Computed values

| Formula | Case | Functional | Remark | Result |
|---|---|---|---|---|
| AlN (wurtzite), Be content 25% and Ti content 25% of cation sites | unstressed single-domain crystal, disorder represented by a single Al24Be12Ti12N48 quasirandom cell | LDA | the same calculation in r2SCAN+rVV10 missed its lab check; linear only in small strains | piezoelectric constant d33 33.2 pm/V; piezoelectric constant d31 -10.5 pm/V; piezoelectric constant d15 -0.6 pm/V; piezoelectric constant d33,f of a clamped film (along c) 18.34 pm/V |
| La,Y-codoped polar orthorhombic (Pca2_1) ZrO2 with La on 3.12% and Y on 3.12% of the cation sites and compensating vacancies on 1.56% of the O sites | no applied stress, random alloy modelled by one Zr30LaYO63 SQS, single-domain, axis convention: 1 the longest axis, 3 parallel to P on the fluorite-referenced branch | r2SCAN | not checked against measurements | piezoelectric constant d33 -2.2 pm/V; piezoelectric constant d31 -3.0 pm/V; piezoelectric constant d32 -3.7 pm/V; piezoelectric constant d15 -3.8 pm/V; piezoelectric constant d24 8.3 pm/V; piezoelectric constant d33,f of a clamped film (along c) -4.24 pm/V |
| Lu-substituted polar orthorhombic HfO2 with Lu on 12.5% of cation sites and 3.12% of the O sites vacant to compensate it | no applied stress, random alloy modelled by one Hf28Lu4O62 SQS, single-domain, axis convention: 1 the longest axis, 3 parallel to P on the fluorite-referenced branch | r2SCAN+rVV10 | not checked against measurements | piezoelectric constant d33 -1.0 pm/V; piezoelectric constant d31 2.4 pm/V; piezoelectric constant d32 -3.3 pm/V; piezoelectric constant d15 4.2 pm/V; piezoelectric constant d24 8.4 pm/V; piezoelectric constant d33,f of a clamped film (along c) -1.42 pm/V |
| AlN (wurtzite), Mg content 12.5% and Ti content 12.5% of cation sites | unstressed single-domain crystal, disorder represented by a single Al36Mg6Ti6N48 quasirandom cell | r2SCAN | the same calculation in r2SCAN+rVV10 missed its lab check | piezoelectric constant d33 9.8 pm/V; piezoelectric constant d31 -3.6 pm/V; piezoelectric constant d15 -2.1 pm/V; piezoelectric constant d33,f of a clamped film (along c) 6.82 pm/V |
| wurtzite AlN with Zn on 4.17% of the cation sites and Sn on 4.17% of the cation sites | stress-free, one quasi-random Al44Zn2Sn2N48 cell, single domain | HSE06 | the same calculation in r2SCAN+rVV10 missed its lab check | piezoelectric constant d33 5.4 pm/V; piezoelectric constant d31 -2.2 pm/V; piezoelectric constant d15 -3.0 pm/V; piezoelectric constant d33,f of a clamped film (along c) 4.06 pm/V |
| wurtzite GaN containing 37.5 at.% scandium relative to total cations | unstressed single-domain crystal, disorder represented by a single Ga30Sc18N48 quasirandom cell | LDA | the same calculation in r2SCAN+rVV10 missed its lab check | piezoelectric constant d33 17.7 pm/V; piezoelectric constant d31 -6.9 pm/V; piezoelectric constant d15 -3.6 pm/V; piezoelectric constant d33,f of a clamped film (along c) 9.10 pm/V |
| GaN (wurtzite), Mg content 16.7% and Ta content 8.33% of cation sites | unstressed single-domain crystal, disorder represented by a single Ga36Mg8Ta4N48 quasirandom cell | r2SCAN+rVV10 | this method missed its lab check | piezoelectric constant d33 4.8 pm/V; piezoelectric constant d31 -2.1 pm/V; piezoelectric constant d15 -3.3 pm/V; piezoelectric constant d33,f of a clamped film (along c) 3.41 pm/V |
| Y,Sc-codoped polar orthorhombic (Pca2_1) HfO2 with Y on 6.25% and Sc on 6.25% of the cation sites and compensating vacancies on 3.12% of the O sites | no applied stress, random alloy modelled by one Hf28Y2Sc2O62 SQS, single-domain, axis convention: 1 the longest axis, 3 parallel to P on the fluorite-referenced branch | PBEsol | not checked against measurements | piezoelectric constant d33 -1.6 pm/V; piezoelectric constant d31 -1.0 pm/V; piezoelectric constant d32 -2.2 pm/V; piezoelectric constant d15 -0.6 pm/V; piezoelectric constant d24 8.1 pm/V; piezoelectric constant d33,f of a clamped film (along c) -2.66 pm/V |
| polar orthorhombic (Pca21) Hf0.5Zr0.5O2 with Ba on 3.12% of the cation sites and compensating vacancies on 1.56% of the O sites | stress-free, one quasi-random Zr16Hf15BaO63 cell, single domain, axis 1 the long one and 3 along the polarization as counted from fluorite | HSE06 | not checked against measurements | piezoelectric constant d33 -1.5 pm/V; piezoelectric constant d31 -4.3 pm/V; piezoelectric constant d32 -2.7 pm/V; piezoelectric constant d15 -4.4 pm/V; piezoelectric constant d24 5.6 pm/V; piezoelectric constant d33,f of a clamped film (along c) -3.50 pm/V |
| wurtzite GaN containing 4.17 at.% yttrium relative to total cations | unstressed single-domain crystal, disorder represented by a single Ga46Y2N48 quasirandom cell | PBEsol | the same calculation in r2SCAN+rVV10 missed its lab check | piezoelectric constant d33 3.6 pm/V; piezoelectric constant d31 -1.8 pm/V; piezoelectric constant d15 -3.7 pm/V; piezoelectric constant d33,f of a clamped film (along c) 2.53 pm/V |
| wurtzite Al0.75Sc0.25N with Mg on 8.33% of the cation sites and Hf on 8.33% of the cation sites | stress-free, one quasi-random Al28Sc12Hf4Mg4N48 cell, single domain | PBEsol | the same calculation in r2SCAN+rVV10 missed its lab check | piezoelectric constant d33 42.9 pm/V; piezoelectric constant d31 -15.2 pm/V; piezoelectric constant d15 -2.6 pm/V; piezoelectric constant d33,f of a clamped film (along c) 18.28 pm/V |
| w-Al0.75Sc0.25N with 6.25% Hf and 2.08% compensating vacancies on the cation sublattice | unstressed single-domain crystal, disorder represented by a single Al32Sc12Hf3N48 quasirandom cell | r2SCAN | the same calculation in r2SCAN+rVV10 missed its lab check | piezoelectric constant d33 20.0 pm/V; piezoelectric constant d31 -6.9 pm/V; piezoelectric constant d15 -1.9 pm/V; piezoelectric constant d33,f of a clamped film (along c) 12.17 pm/V |
| polar o-Hf0.5Zr0.5O2 with 9.38% of the cations replaced by Ge | no applied stress, random alloy modelled by one Zr15Hf14Ge3O64 SQS, single-domain, axis convention: 1 the longest axis, 3 parallel to P on the fluorite-referenced branch | HSE06 | not checked against measurements; the polar phase is strongly distorted; uncertain, as one strain is very soft | piezoelectric constant d33 -7.5 pm/V; piezoelectric constant d31 -20.5 pm/V; piezoelectric constant d32 2.2 pm/V; piezoelectric constant d15 -41.0 pm/V; piezoelectric constant d24 12.0 pm/V |
| In-substituted polar orthorhombic ZrO2 with In on 12.5% of cation sites and 3.12% of the O sites vacant to compensate it | no applied stress, random alloy modelled by one Zr28In4O62 SQS, single-domain, axis convention: 1 the longest axis, 3 parallel to P on the fluorite-referenced branch | r2SCAN+rVV10 | not checked against measurements | piezoelectric constant d33 -2.4 pm/V; piezoelectric constant d31 -2.5 pm/V; piezoelectric constant d32 -2.7 pm/V; piezoelectric constant d15 -2.0 pm/V; piezoelectric constant d24 9.1 pm/V; piezoelectric constant d33,f of a clamped film (along c) -4.03 pm/V |
| AlN (wurtzite), Ca content 25% and Ti content 25% of cation sites | unstressed single-domain crystal, disorder represented by a single Al24Ca12Ti12N48 quasirandom cell | r2SCAN | the same calculation in r2SCAN+rVV10 missed its lab check | piezoelectric constant d33 15.8 pm/V; piezoelectric constant d31 -6.1 pm/V; piezoelectric constant d15 -3.4 pm/V; piezoelectric constant d33,f of a clamped film (along c) 8.77 pm/V |
| polar orthorhombic (Pca21) ZrO2 | stress-free, single domain, axis 1 the long one and 3 along the polarization as counted from fluorite | PBEsol | not checked against measurements | piezoelectric constant d33 -2.5 pm/V; piezoelectric constant d31 -2.3 pm/V; piezoelectric constant d32 -3.1 pm/V; piezoelectric constant d15 -3.1 pm/V; piezoelectric constant d24 9.5 pm/V; piezoelectric constant d33,f of a clamped film (along c) -4.29 pm/V |
| wurtzite GaN with B on 2.08% of the cation sites | stress-free, one quasi-random Ga47BN48 cell, single domain | LDA | the same calculation in r2SCAN+rVV10 missed its lab check | piezoelectric constant d33 2.6 pm/V; piezoelectric constant d31 -1.4 pm/V; piezoelectric constant d15 -3.2 pm/V; piezoelectric constant d33,f of a clamped film (along c) 1.92 pm/V |
| polar Pca2₁ HfO2 with cation-site fractions of 6.25% Lu and 6.25% Ta | no applied stress, random alloy modelled by one Hf28Lu2Ta2O64 SQS, single-domain, axis convention: 1 the longest axis, 3 parallel to P on the fluorite-referenced branch | LDA | not checked against measurements | piezoelectric constant d33 -2.5 pm/V; piezoelectric constant d31 -1.6 pm/V; piezoelectric constant d32 -1.7 pm/V; piezoelectric constant d15 -1.6 pm/V; piezoelectric constant d24 7.7 pm/V; piezoelectric constant d33,f of a clamped film (along c) -3.67 pm/V |
| w-Zn0.67Mg0.33O with 12.5% Al and 6.25% compensating vacancies on the cation sublattice | unstressed single-domain crystal, disorder represented by a single Zn23Mg16Al6O48 quasirandom cell | PBEsol | the same calculation in r2SCAN+rVV10 missed its lab check | piezoelectric constant d33 19.8 pm/V; piezoelectric constant d31 -8.2 pm/V; piezoelectric constant d15 -10.3 pm/V; piezoelectric constant d33,f of a clamped film (along c) 10.41 pm/V |
| Ca-substituted polar orthorhombic Hf0.25Zr0.75O2 with Ca on 3.12% of cation sites and 1.56% of the O sites vacant to compensate it | no applied stress, random alloy modelled by one Zr24Hf7CaO63 SQS, single-domain, axis convention: 1 the longest axis, 3 parallel to P on the fluorite-referenced branch | r2SCAN+rVV10 | not checked against measurements | piezoelectric constant d33 -2.3 pm/V; piezoelectric constant d31 -1.6 pm/V; piezoelectric constant d32 -3.3 pm/V; piezoelectric constant d15 -2.4 pm/V; piezoelectric constant d24 7.8 pm/V; piezoelectric constant d33,f of a clamped film (along c) -3.88 pm/V |
| polar Pca2₁ ZrO2 with cation-site fractions of 3.12% Ba and 6.25% Nb | no applied stress, random alloy modelled by one Zr29Nb2BaO64 SQS, single-domain, axis convention: 1 the longest axis, 3 parallel to P on the fluorite-referenced branch | LDA | not checked against measurements | piezoelectric constant d33 -4.0 pm/V; piezoelectric constant d31 -1.6 pm/V; piezoelectric constant d32 -2.9 pm/V; piezoelectric constant d15 -1.9 pm/V; piezoelectric constant d24 10.7 pm/V; piezoelectric constant d33,f of a clamped film (along c) -5.66 pm/V |
| polar orthorhombic (Pca21) ZrO2 with Ce on 18.8% of the cation sites | stress-free, one quasi-random Zr26Ce6O64 cell, single domain, axis 1 the long one and 3 along the polarization as counted from fluorite | r2SCAN | not checked against measurements | piezoelectric constant d33 -1.8 pm/V; piezoelectric constant d31 -2.6 pm/V; piezoelectric constant d32 -2.7 pm/V; piezoelectric constant d15 -2.4 pm/V; piezoelectric constant d24 10.3 pm/V; piezoelectric constant d33,f of a clamped film (along c) -3.55 pm/V |
| Gd-substituted polar orthorhombic HfO2 with Gd on 6.25% of cation sites and 1.56% of the O sites vacant to compensate it | no applied stress, random alloy modelled by one Hf30Gd2O63 SQS, single-domain, axis convention: 1 the longest axis, 3 parallel to P on the fluorite-referenced branch | HSE06 | not checked against measurements | piezoelectric constant d33 -1.7 pm/V; piezoelectric constant d31 -3.7 pm/V; piezoelectric constant d32 -1.7 pm/V; piezoelectric constant d15 -3.7 pm/V; piezoelectric constant d24 5.5 pm/V; piezoelectric constant d33,f of a clamped film (along c) -3.25 pm/V |
| AlN (wurtzite), Mg content 16.7% and Hf content 16.7% of cation sites | unstressed single-domain crystal, disorder represented by a single Al32Mg8Hf8N48 quasirandom cell | HSE06 | the same calculation in r2SCAN+rVV10 missed its lab check | piezoelectric constant d33 17.0 pm/V; piezoelectric constant d31 -6.1 pm/V; piezoelectric constant d15 -2.8 pm/V; piezoelectric constant d33,f of a clamped film (along c) 10.52 pm/V |
| wurtzite GaN containing 50 at.% indium relative to total cations | unstressed single-domain crystal, disorder represented by a single Ga24In24N48 quasirandom cell | r2SCAN+rVV10 | this method missed its lab check | piezoelectric constant d33 5.5 pm/V; piezoelectric constant d31 -2.7 pm/V; piezoelectric constant d15 -5.6 pm/V; piezoelectric constant d33,f of a clamped film (along c) 3.66 pm/V |
| AlN (wurtzite), Sr content 8.33% and Zr content 8.33% of cation sites | unstressed single-domain crystal, disorder represented by a single Al40Sr4Zr4N48 quasirandom cell | HSE06 | the same calculation in r2SCAN+rVV10 missed its lab check | piezoelectric constant d33 7.6 pm/V; piezoelectric constant d31 -3.2 pm/V; piezoelectric constant d15 -4.0 pm/V; piezoelectric constant d33,f of a clamped film (along c) 5.11 pm/V |
| wurtzite Al0.67Sc0.33N containing 4.17 at.% lanthanum relative to total cations | unstressed single-domain crystal, disorder represented by a single Al30Sc16La2N48 quasirandom cell | r2SCAN+rVV10 | this method missed its lab check | piezoelectric constant d33 22.0 pm/V; piezoelectric constant d31 -8.1 pm/V; piezoelectric constant d15 -3.7 pm/V; piezoelectric constant d33,f of a clamped film (along c) 11.99 pm/V |
| wurtzite Al0.83Sc0.17N with Gd on 12.5% of the cation sites | stress-free, one quasi-random Al34Sc8Gd6N48 cell, single domain | r2SCAN | the same calculation in r2SCAN+rVV10 missed its lab check | piezoelectric constant d33 14.8 pm/V; piezoelectric constant d31 -5.8 pm/V; piezoelectric constant d15 -3.3 pm/V; piezoelectric constant d33,f of a clamped film (along c) 8.76 pm/V |
| wurtzite Al0.83Sc0.17N containing 16.7 at.% lutetium relative to total cations | unstressed single-domain crystal, disorder represented by a single Al32Sc8Lu8N48 quasirandom cell | PBEsol | the same calculation in r2SCAN+rVV10 missed its lab check | piezoelectric constant d33 23.2 pm/V; piezoelectric constant d31 -8.8 pm/V; piezoelectric constant d15 -3.2 pm/V; piezoelectric constant d33,f of a clamped film (along c) 11.94 pm/V |
| w-GaN with 25% Sc on the cation sublattice, ordered as complete columns parallel to c | unstrained single-domain Ga36Sc12N48 supercell | PBEsol | the same calculation in r2SCAN+rVV10 missed its lab check | piezoelectric constant d33 7.7 pm/V; piezoelectric constant d31 -3.2 pm/V; piezoelectric constant d15 -3.7 pm/V; piezoelectric constant d33,f of a clamped film (along c) 5.01 pm/V |
| Y,Ga-codoped polar orthorhombic (Pca2_1) Hf0.5Zr0.5O2 with Y on 3.12% and Ga on 3.12% of the cation sites and compensating vacancies on 1.56% of the O sites | no applied stress, random alloy modelled by one Hf15Zr15YGaO63 SQS, single-domain, axis convention: 1 the longest axis, 3 parallel to P on the fluorite-referenced branch | PBEsol | not checked against measurements | piezoelectric constant d33 -1.8 pm/V; piezoelectric constant d31 -1.9 pm/V; piezoelectric constant d32 -2.3 pm/V; piezoelectric constant d15 -2.1 pm/V; piezoelectric constant d24 10.4 pm/V; piezoelectric constant d33,f of a clamped film (along c) -3.15 pm/V |
| AlN (wurtzite), Sr content 12.5% and Sn content 12.5% of cation sites | unstressed single-domain crystal, disorder represented by a single Al36Sr6Sn6N48 quasirandom cell | r2SCAN | the same calculation in r2SCAN+rVV10 missed its lab check | piezoelectric constant d33 5.3 pm/V; piezoelectric constant d31 -2.5 pm/V; piezoelectric constant d15 -4.3 pm/V; piezoelectric constant d33,f of a clamped film (along c) 3.66 pm/V |